r2SCAN+rVV10 predicts that 4H-SiC(0001), with one H on each top Si atom, after adsorbing 2.0 O per nm² (A = 0.98 nm² per surface cell) (remark: a rebuilt layer, which a real surface needn't reach; from a provisional projection; on the hexagonally stacked one of this polytype's two terraces) has a mean O-Si ICOHP (added O bonded to 1 H and 1 Si) of -8.78 eV, a mean O-Si bond order ICOBI (added O bonded to 1 H and 1 Si) of 0.78, a mean O-H ICOHP (added O bonded to 1 H and 1 Si) of -9.25 eV and a mean O-H bond order ICOBI (added O bonded to 1 H and 1 Si) of 0.79.